DFT results

| compound | case | functional | remark | lower limit of the base-10 logarithm of the rate of uptake on TiN(100) relative to that on SiO2 at 150 °C | lower limit of the base-10 logarithm of the rate of uptake on TiN(100) relative to that on SiO2 at 250 °C | lower limit of the base-10 logarithm of the rate of uptake on TiN(100) relative to that on SiO2 at 350 °C | log10(r_TiN(100)/r_SiO2) upper bound (150 °C) | log10(r_TiN(100)/r_SiO2) upper bound (250 °C) | log10(r_TiN(100)/r_SiO2) upper bound (350 °C) |
|---|---|---|---|---|---|---|---|---|---|
| bare TiN(100) versus amorphous SiO2 with 4.1 OH per nm² | initial uptake of tricarbonyl(cycloheptatriene)molybdenum after the inhibitor butanal (100 Pa; a layer with a one-molecule gap in each cell wherever it stays), precursor at 10 Pa | transition-state theory on rev-vdW-DF2//r2SCAN+rVV10 (no better than guessing on published processes) | this method missed its lab check on sticking probabilities; first steps on ideal surfaces, not a film's selectivity; one patch of a glass that a learned potential made; the limits are for a further step that takes 1 s or no time; the slab has a lower form; this approach missed its lab check on selectivity; uptake on SiO2 may be too low; uptake on TiN(100) is rough | -21.5 | -17.6 | -15.0 | -19.7 | -13.7 | -9.7 |